DFT results

DFT-PBEsol predicts that LaCuOTe in P4/nmm has a volume of 19.6 Å³ per atom.